First-principles data

## CdZn₂HgSe₂Te₂ (Cmm2, No. 35), under +4.5% shear between [010] and [100]
PBEsol results
remark: doubtful: the gap is so narrow that the bands may be crossed or inverted
calculated minimum direct band gap: 0.084 eV

## zinc silicon nitride (R3m, No. 160), (0001) in-plane biaxial strain of -3%, no out-of-plane cell relaxation
LDA results
calculated minimum direct band gap: 0.969 eV

## Zn₂SSe (P3m1, No. 156), (0001)-plane biaxial strain: +1%
HSE06@PBE results
calculated minimum direct band gap: 2.383 eV

## HfZr₂TiSe₈ (I-42m, No. 121)
PBE results
calculated minimum direct band gap: 0.277 eV

## fluorite-type magnesium difluoride (Fm-3m, No. 225), pressurized to 4 GPa
GW (G₀W₀@LDA) results
calculated minimum direct band gap: 11.84 eV
measured: MgF2 (P42/mnm) at ambient pressure: band gap 12.0 eV

## CdZnGe2O4 (Cm)
HSE06@PBE results
calculated minimum direct band gap: 2.794 eV

## NaInSTe (I212121)
HSE06@PBE results
calculated minimum direct band gap: 2.429 eV

## Ga₂SeS (P-6m2, No. 187), pressurized to 2 GPa
HSEsol results
calculated minimum direct band gap: 1.974 eV